According to r²SCAN, In on Hf's site in HfO2 (Pca21) (net spin 2 μB at charge +1 and 1 μB at charge 0) (remark: the same atoms are lower as another defect; one charge would lose its carrier to a band; from an extrapolated curve; such barriers missed their lab check, and real ones can be far lower) has a classical barrier to hole trapping by the defect in charge state 0, from configuration-coordinate curves of 0.22 eV and a Marcus activation energy for hole capture by the defect in charge state 0 of 0.23 eV.
At the LAK on r2SCAN geometries level, a Ga atom (bonded to 3 O and 1 H; to 4 O without the defect; 1.68 Å from the defect) at an O vacancy holding one H (charge -1; as H on metal; the missing O was bonded to 2 In and 2 Ga; nearest metals Ga at 1.7 Å, Ga at 1.9 Å, In at 2.9 Å, In at 3.4 Å and In at 3.4 Å) in amorphous multicomponent oxide with In, Ga and Zn cations in a mole ratio of 3:2:1 (remark: such values missed their lab check; a learned potential made the glass; it may ionize in a larger cell; metals trap two of the electrons, and in HSE06 such forms are almost never as stable as charge +1; includes a lasting rearrangement of the glass) shows a C_Q (e²qQ/h) of ⁷¹Ga of -23.4 MHz.
According to r2SCAN+rVV10, antipolar orthorhombic (Pbca) Hf0.5Zr0.5O2 with Lu on 6.25% of the cation sites and compensating vacancies on 1.56% of the O sites (clamped to the polar phase's (001) plane at +2% biaxial strain, in its own lowest orientation, one quasi-random Hf15Zr15Lu2O63 cell) (remark: not checked against measurements) has an energy difference from the polar Pca2_1 film, E − E$_{film}$(Pca2_1) of -23.7 meV per formula unit.
At the HSE06 ΔSCF on r2SCAN+rVV10 geometries level, a Si atom (in C2H7O2Si; bonded to 2 O and C, and to O of the surface) of the adsorbed product of the step O-SiMe(OMe)2* + H2O → O-SiMe(OH)(OMe)* + MeOH (earlier: SiMe(OMe)3 binds at O-H and loses OMe as MeOH) on a-SiO$_{2}$ (4.1 OH/nm²) (areal coverage of 0.69 per square nanometer) (remark: not checked against measurements; one small patch, and a learned potential made the glass; the surface is metastable, as it has a lower form; the product may have lower forms) shows a core-level Si 2p3/2 binding-energy shift (relative to Si bonded to 3 O and C in gaseous SiMe(OMe)3) of 0.53 eV.
According to r2SCAN+rVV10, the polar Pca2₁ phase of Hf$_{0.5}$Zr$_{0.5}$O$_{2}$ with 12.5 cat.% Eu and compensating vacancies on 3.12% of O sites (0 GPa, Hf$_{14}$Zr$_{14}$Eu$_{4}$O$_{62}$ quasirandom supercell, single configuration) has an effective coordination number of oxygen of 3.3 and a mean O bond length of 2.147 Å.
According to r²SCAN, amorphous indium silicon zinc oxide (In:Si:Zn = 3:1:2 in atomic ratio) with interstitial hydrogen (charge -1, with H bonded to In at 2.00 Å, Zn at 2.00 Å, In at 2.17 Å, and 2.42 Å from the nearest O) (remark: a learned potential made the glass; this method's wavenumbers just missed their lab check) has a maximum harmonic vibrational wavenumber of H of 1223 cm-1 and a Bader charge on H of -0.50 e.
At the optB88-vdW on rev-vdW-DF2 geometries level, an ordered monolayer of the sulfonic acid C10H5F17O3S (R-SO3H → RSO3* + ½ H2, R = 1H,1H,2H,2H-perfluorodecyl) on clean RuAl(110) (grafting density 2.28 molecules/nm², 2 per simulation cell) (remark: not checked against measurements; r2SCAN+rVV10's magnetism here may be an artefact; noisy by about 0.05 eV) shows a WF of the uncoated surface of 4.93 eV.
At the DD-r2SCAN level, Fe on Y's site in cubic Y2O3 (Ia-3) (on the Y site with 6 O neighbours at a mean 2.28 Å, net spin 5 μB at charge 0 and 4 μB at charge -1) (remark: such barriers missed their lab check, and real ones can be far lower) shows a classical electron capture barrier at charge 0 from the configuration coordinate diagram of 0.41 eV and an E$_{b}$ (Marcus), electron capture, q = 0 of 0.35 eV.